| Crystal | Symmetry | Theory | Result |
|---|---|---|---|
| LaTa2O6 | C2/m | r2SCAN meta-GGA | La 5d electron count per atom (filled states) 1.0; occupied La 5d band centre relative to EF -6.17 eV; La 4f electron count per atom (filled states) 0.2; occupied La 4f band centre relative to EF -4.98 eV; Ta 5d electron count per atom (filled states) 2.5; occupied Ta 5d band centre relative to EF -6.53 eV |
| orthorhombic FeSmB4 | Pbam, no. 55 | r2SCAN meta-GGA | ε2 at 0.5 eV excluding the intraband (Drude) term 22; ε2 at 0.75 eV excluding the intraband (Drude) term 38; ε2 at 1 eV excluding the intraband (Drude) term 28; ε2 at 1.25 eV excluding the intraband (Drude) term 24; ε2 at 1.5 eV excluding the intraband (Drude) term 20; ε2 at 2 eV excluding the intraband (Drude) term 16 |
| monoclinic ordered CaIn0.5Ga0.5F4 | P2/m, no. 10 | r2SCAN meta-GGA | average Bader volume of Ca 12.6 Å^3; average Bader volume of In 26.6 Å^3; average Bader volume of Ga 6.6 Å^3; average Bader volume of F 15.8 Å^3 |
| tetragonal Sn3CuPt4Ba2 | P-4m2, no. 115 | r2SCAN meta-GGA | cell volume per atom 23 Å³/atom |
| orthorhombic AlAuPr | Pnma, no. 62 | r2SCAN meta-GGA | Pr 5d electron count per atom (filled states) 2.3; occupied Pr 5d band centre relative to EF -2.24 eV; Au 5d electron count per atom (filled states) 9.5; occupied Au 5d band centre relative to EF -5.13 eV; Al 3p electron count per atom (filled states) 2.4; occupied Al 3p band centre relative to EF -2.33 eV |
| Ti2Mn3Fe | R-3m | r2SCAN meta-GGA | bulk modulus 144 GPa |
| orthorhombic yttrium monoaluminate | Pmc21, no. 26 | r2SCAN meta-GGA | electron DOS mass mde 1.4 m_0; effective density of states for electrons at T = 300 K 4e+19 cm⁻³; energy difference between the first and second conduction bands 0.34 eV; effective mass (holes) 1.6 m_0; density of states effective mass of holes 3.9 m_0; effective valence band density of states (300 K) 2e+20 cm⁻³ |
| BaPb(SO4)2 | Pmc21 | HSE06 hybrid DFT | theoretical lowest direct bandgap 6.17 eV; theoretical energy gap including spin-orbit interaction 5.35 eV; theoretical direct gap Eg,dir with spin-orbit coupling included 5.44 eV |
| orthorhombic GaZn2MgSr | Imm2, no. 44 | r2SCAN meta-GGA | ε2 at 0.5 eV excluding the intraband (Drude) term 43; ε2 at 0.75 eV excluding the intraband (Drude) term 22; ε2 at 1 eV excluding the intraband (Drude) term 19; ε2 at 1.25 eV excluding the intraband (Drude) term 18; ε2 at 1.5 eV excluding the intraband (Drude) term 19; ε2 at 2 eV excluding the intraband (Drude) term 15 |
| rhombohedral Ga2Co3V2 | R-3m, no. 166 | r2SCAN meta-GGA | C_abs/V of a small sphere in water (400–700 nm) 7.0 μm²/μm³; C_abs/V of a small sphere in water (700–1350 nm) 3.1 μm²/μm³ |
| Na5V2N5 | C2/m | r2SCAN meta-GGA | splitting of the top two valence bands 0.01 eV |
| orthorhombic In3Zn2La2 | Cmcm, no. 63 | r2SCAN meta-GGA | average Bader volume of La 25.2 Å^3; average Bader volume of Zn 20.2 Å^3; average Bader volume of In 29.6 Å^3 |
| cubic Cr8La20C12Te7 | Fm-3m, no. 225 | r2SCAN meta-GGA | cell volume per atom 24 Å³/atom |
| monoclinic VSc2O5 | C2, no. 5 | r2SCAN+U shifted to the HSE06 gap | RI (long-wavelength limit) 2.17; high-frequency relative permittivity 4.69; real part of the complex refractive index at 589 nm 2.26; birefringence Δn at long wavelengths 0.084; double refraction for 589 nm light 0.118; E_onset (direct absorption, α = 1/μm) 2.39 eV |
| orthorhombic AgTl2Br3Cl | Amm2, no. 38 | HSE06 hybrid DFT | magnitude of the largest Ag magnetic moment within atomic spheres 0.31 Bohr magnetons; magnitude of the largest Br magnetic moment within atomic spheres 0.14 Bohr magnetons; magnitude of the largest Cl magnetic moment within atomic spheres 0.10 Bohr magnetons |
| monoclinic Al9KO14 | P21/c, no. 14 | r2SCAN meta-GGA | C11 253 GPa; C12 99.5 GPa; C13 117 GPa; C22 247 GPa; C23 127 GPa; C33 322 GPa |
| tetragonal Rh4La2Li2B | I4/mmm, no. 139 | r2SCAN meta-GGA | electronic DOS at the Fermi energy 0.21 per eV per atom |
| tetragonal BiIn2Pd8 | P4/mmm, no. 123 | r2SCAN meta-GGA | enthalpy of formation -0.4 eV per atom |
| BaNb2O6 | C2221 | r2SCAN meta-GGA | Pugh's ductility index (B/G) 1.64; longitudinal speed of sound 5.60 km s⁻¹; shear wave velocity 3.25 km s⁻¹; mean acoustic wave velocity 3.61 km s⁻¹; Debye temperature θD 448 K; κph,min 1.2 W/m-K |
| ZnCoO3 | P-1 | r2SCAN+U | critical temperature for antiferromagnetic order 28 K; MFA critical temperature Tc 45 K; paramagnetic Curie–Weiss temperature -32 K; magnon energy bandwidth 28 meV; spin-wave velocity along the fastest direction 8.9 km s⁻¹; velocity of the slowest spin waves 2.7 km s⁻¹ |
| monoclinic SnGa2Au8 | C2/m, no. 12 | r2SCAN meta-GGA | free-carrier plasma frequency 6.03 eV; rms band velocity at the Fermi level 8.83 ×10⁵ m/s; product of electrical resistivity ρ and carrier mean free path λ 12.8 ×10⁻¹⁶ Ω m²; lowest plasma frequency ωp 5.71 eV; Drude plasma energy (maximum over directions) 6.34 eV; product of resistivity and electron mean free path along the most favourable axis 11.2 ×10⁻¹⁶ Ω m² |
| GaSiTe | R-3m | r2SCAN+rVV10 | Ga 4s electron count per atom (filled states) 1.1; centre of gravity of the occupied Ga 4s states with respect to the top of the valence band -7.28 eV; Ga 4p electron count per atom (filled states) 1.9; Si 3p electron count per atom (filled states) 2.8; centre of gravity of the occupied Si 3p states with respect to the top of the valence band -3.79 eV; Te 5s electron count per atom (filled states) 1.7 |
| rhombohedral Mn4CaO8 | R-3m, no. 166 | r2SCAN+U | interband transition threshold 0.99 eV; αs (opaque sample) 82 %; T_vis of a 10 nm film 89 %; width of the hyperbolic frequency range 0.00 eV; mean imaginary dielectric constant ε₂ due to interband transitions at wavelengths of 800 to 2500 nm 1.1 |
| Th7Co3 | P63mc | r2SCAN meta-GGA | worst-axis ρ0λ 27.3 ×10⁻¹⁶ Ω m² |